DFT results

non-crystalline In–Ga–Zn oxide with [In]:[Ga]:[Zn] = 10:1:1, In atom (bonded to 5 O; 3.69 Å from the defect) at interstitial H (charge +1; as a hydroxyl; nearest metals In at 2.6 Å, In at 2.6 Å, In at 3.0 Å, In at 3.1 Å and In at 3.2 Å); r2SCAN (remark: not checked against measurements; a learned potential made the glass; includes a lasting rearrangement of the glass; without the cell's charged background, about 0.2 eV higher per unit of positive charge; with the core hole its sign may differ); In 1s binding energy shift in the initial-state approximation, relative to the In mean in the pristine film: 0.02 eV; initial-state ΔBE(In 1s) vs. the same atom without the defect: -0.02 eV